compound, space group, functional, remark, highest phonon wavenumber at q = 0 (without LO–TO splitting) [1/cm]
orthorhombic TiTaCoAl3, "Amm2, #38", MACE-MPA-0 (machine-learned potential), without LO-TO splitting, 352
monoclinic ordered Hf0.5Ti0.5GeSi, "C2, #5", SevenNet-l3i5 (machine-learned potential), without LO-TO splitting, 371
orthorhombic Hf4CN, "Cmmm, #65", DFT-PBEsol, without LO-TO splitting, 640
Ni3Sn2Bi2, C2/m, PET-OMat-S (machine-learned potential), without LO-TO splitting, 204
orthorhombic La3Sc, "Imm2, #44", PET-OMat-S (machine-learned potential), without LO-TO splitting, 116
HgZnS2, P3m1, PET-MAD-S 1.6 (machine-learned potential), without LO-TO splitting, 323
tetragonal Nb2SiC, "P4/mmm, #123", DFT-PBE, without LO-TO splitting, 485
trigonal Ta2NbC3, "P-3m1, #164", PET-OMat-S (machine-learned potential), without LO-TO splitting, 623